Simulation summary

When Pb2SnI6 (lead tin iodide) (P-3m1) is calculated with rVV10, the lowest Γ-point phonon frequency excluding acoustic modes (imaginary reported as negative) is 15.84 cm⁻¹.

When Cd2SSe (Cm) (Cm order with 50% unlike pairs) is calculated with Stillinger-Weber (force field), the cell volume per atom is 26.2 A^3/atom.